First-principles data

| Formula | Symmetry | Theory | Remark | Transverse elastic wave velocity in the polycrystal [km/s] | Debye temperature from elastic wave velocities [K] | experiment |
|---|---|---|---|---|---|---|
| BaSrCd₄N₄ | C2/m, no. 12 | PBEsol | doubtful: it relaxed to a cell whose proportions differ from the given one's by over 8% | 2.674 | 345.9 | - |
| LaScC | Pmmn, no. 59 | PBEsol | - | 2.081 | 246.0 | - |
| GeSi₅C₆ | Pmm2, no. 25 | PBEsol | - | 6.962 | 1039 | - |
| SrGaB2S2O4 | P-1 | SevenNet-0 (machine-learned potential) | doubtful: it relaxed to a cell whose proportions differ from the given one's by over 8% | 2.936 | 400.4 | - |
| AlPS₃Se | P1, no. 1 | PBEsol | - | 2.336 | 271.3 | - |
| InB5P6 | R3 | PBEsol | - | 5.411 | 748.2 | - |
| Hf₃Zr₃C | P1, no. 1 | PET-MAD-S 1.6 (machine-learned potential) | - | 2.486 | 298.7 | - |
| Rb₂Ag₂ThO₄ | C2/m, no. 12 | HSE12 | - | 1.744 | 215.3 | - |
| K₂InCl₅ | C2, no. 5 | PBEsol | - | 1.181 | 121.7 | - |
| SrCaHf₃O₈ | Cm, no. 8 | PBEsol | - | 2.704 | 370.1 | - |
| Gd3Rb2TlS6 | C2/m | PET-OMat-S (machine-learned potential) | - | 2.223 | 242.1 | - |
| Pt₂Cu₂AsPS₄ | Cm, no. 8 | PET-MAD-S 1.6 (machine-learned potential) | - | 2.349 | 304.4 | - |
| La₂GeCN₄F₂ | C2/m, no. 12 | PBEsol | - | 2.542 | 346.2 | - |
| Y₄AlGaN₆ | C2/m, no. 12 | PBEsol | - | 3.404 | 486.9 | - |
| Rb2PdSeS | C2/m | PBEsol | - | 1.810 | 200.1 | - |
| Sn₂Ge₂Te₅Se₃ | P1, no. 1 | PET-MAD-S 1.6 (machine-learned potential) | - | 1.406 | 144.2 | - |
| lutetium niobate | Cmc2₁, no. 36 | HSE06 | - | 3.049 | 428.3 | - |
| CaMg2Se3 | Immm | PBEsol | - | 3.030 | 357.0 | - |
| Be₃Zn₃TeSe₅ | Cm, no. 8 | MACE-MPA-0 (machine-learned potential) | - | 2.549 | 304.3 | - |
| Ga6AlP3As4 | R3m | PBEsol | - | 3.169 | 376.1 | - |
| Ba₃SrAg₄S₆ | Cm, no. 8 | PBEsol | - | 2.076 | 239.7 | - |
| CdZn₃S₃Se | Pmm2, no. 25 | PBEsol+D3(BJ)-ATM | - | 2.374 | 288.8 | - |
| LaPd2As2 | Fmmm | PBEsol | - | 2.225 | 278.6 | LaPd2As2 (ThCr2Si2 type, collapsed tetragonal, I4/mmm): Debye temperature = 261 K (calorimetric) |
| NbIr₃ | R3̄m, no. 166 | PBEsol | - | 3.462 | 466.9 | - |
| CdZn₂STeSe | C2, no. 5 | PBEsol | - | 2.058 | 235.5 | - |
| β-ZrSi | Cmcm | PBEsol | - | 4.119 | 525.9 | - |
| ordered Zr₀.₇₅Ti₀.₂₅Se₂ | Cm, no. 8 | r²SCAN | - | 2.212 | 258.2 | - |
| ZrTi₅AgIn | Pmm2, no. 25 | SevenNet-l3i5 (machine-learned potential) | - | 1.850 | 236.7 | - |
| InGa₃AsSb₃ | Pm, no. 6 | PBEsol | - | 2.200 | 238.8 | - |
| Be2Zn2TeS3 | Pm | PBEsol | - | 3.170 | 397.3 | - |
| Ba₂Sr₂O₃ | Cmm2, no. 35 | vdW-DF-C09 | - | 1.496 | 166.6 | - |
| TaAg2 | Cmcm | r²SCAN | - | 1.777 | 231.2 | - |